Crystal & Space group & System & Functional & EA [eV] \\
\hline
Al$_{5}$GaN$_{6}$ & P31m, No. 157 & (10$\bar{1}$0) slab, 4.7 Å slab & DFT (LDA) & 3.60 \\
InAlB2Sb4 & Cm & (010) surface, 10.1 Å film & DFT-PBEsol & 4.45 \\